First-principles data

- RbAuO2 (Cmcm): mTASK theoretical electronic band gap 2.52 eV
- Ba2BeN2 (barium beryllium nitride) (I4/mmm), uniaxially strained by +1.5% along [100]: DD-RSH-CAM+SOC theoretical electronic band gap 2.02 eV
- intermetallic MnCo (Pmma), 4 GPa: HSE12 theoretical electronic band gap 0.00 eV
- ZnAg2GeSeTe3 (Cm): DFT-HSE06 (remark: doubtful) theoretical electronic band gap 0.38 eV
- CsInO2 (cesium indium oxide) (R-3m): DFT-HSE06 theoretical electronic band gap 3.57 eV
- In4S2Te3Se (P1), ε_biax = -2% in the (010) plane: vdW-DF-cx theoretical electronic band gap 0.96 eV
- BaCdF4 (barium cadmium fluoride) (Cmc2_1): DFT-r2SCAN theoretical electronic band gap 4.61 eV
- In4HgAs4Se (R3m), cell parameters taken from HgIn4As4S: HISS theoretical electronic band gap 0.80 eV
- Zn2Ni3As (zinc nickel arsenide) (R-3m): DFT-HSE06 theoretical electronic band gap 0.00 eV
- indium(I) selenide (P-3m1), cell parameters taken from In2Te: DFT-r2SCAN theoretical electronic band gap 0.00 eV
- SnSi4Ge2C (Pm), ε_biax = -1% in the (001) plane: DFT-r2SCAN theoretical electronic band gap 0.00 eV
- AgNiSn (P42/mmc): AM05 theoretical electronic band gap 0.00 eV
- thortveitite (scandium disilicate) (C2/m), ε_biax = +3% in the (100) plane: r²SCAN+D3(BJ)-ATM theoretical electronic band gap 4.73 eV
- TaNb4CN4 (P3m1): LDA+SOC theoretical electronic band gap 0.00 eV
- PdRb2TeSe (Imm2): DFT-r2SCAN theoretical electronic band gap 1.04 eV
- intermetallic LuZrZnCd (I4/mmm): DFT-HSE06 theoretical electronic band gap 0.00 eV
- In6Al2O (indium aluminum oxide) (Fm-3m), cell parameters taken from Sc6Al2O: HSE03 theoretical electronic band gap 0.00 eV
- inverse spinel MgGa2O4 (Imma): DFT-PBEsol theoretical electronic band gap 2.64 eV
- CdI2-type hafnium diselenide, +3.6% shear deformation between [1-100] and [11-20]: HSE06+D3(BJ) theoretical electronic band gap 0.97 eV [experiment: unstrained HfSe2 (P-3m1): band gap 1.1 eV]
- Ti2TaVGe2 (titanium tantalum vanadium germanide) (P-4m2), cell parameters taken from Ti2ZrVGe2: DFT-PBEsol theoretical electronic band gap 0.00 eV
- MgB2C2 (Pnnm): SCAN0 theoretical electronic band gap 3.12 eV
- Ga3Rh3W2VTi3 (Imm2): DFT-PBEsol (remark: not the ground state) theoretical electronic band gap 0.00 eV
- PbSrS2O8 (P-3m1), cell parameters taken from SrCaS2O8: DFT-HSE06 theoretical electronic band gap 5.72 eV
- Mg3ZnSe4 (P-43m): DD-RSH-CAM theoretical electronic band gap 3.94 eV
- intermetallic Au3In (Pmmn), ε_biax = +1.5% in the (001) plane: DFT-HSE06 theoretical electronic band gap 0.00 eV
- LaY2Cu3O6 (lanthanum yttrium copper oxide) (C2/m): DD-r²SCANH theoretical electronic band gap 4.45 eV
- infinite-layer CuSrO2, +6.75% shear deformation between [110] and [001]: DFT-r2SCAN theoretical electronic band gap 0.00 eV [experiment: unstrained CuSrO2 (phase not stated): optical gap 1.8 eV (charge-transfer gap)]
- Zn2K3RbAs2H2 (Pm), uniaxially strained by -1.2% along [001]: M06-SX theoretical electronic band gap 2.34 eV
- V2TaNbC4 (P2/m): DFT-HSE06 theoretical electronic band gap 0.00 eV
- Hf2ZnN (hafnium zinc nitride) (P6_3/mmc), 1.5 GPa: DFT-r2SCAN theoretical electronic band gap 0.00 eV
- SrHfF6 (strontium hafnium fluoride) (Fm-3m): DFT-HSE06 theoretical electronic band gap 9.29 eV
- Cs4BeAs2 (cesium beryllium arsenide) (R-3m): DFT-HSE06 theoretical electronic band gap 1.50 eV